Compound  Space group  Functional  Formation enthalpy [eV/atom]
SrCa3Au4P4  C2/m  r²SCAN+SOC  -1.0
Co5Ni  P4/mmm  HSE06  -0.1
Sc2InAlN4  R3m  PET-OMat-S (machine-learned potential)  -1.2
CrCu3TeSe3  R3m  MACE-MPA-0 (machine-learned potential)  -0.3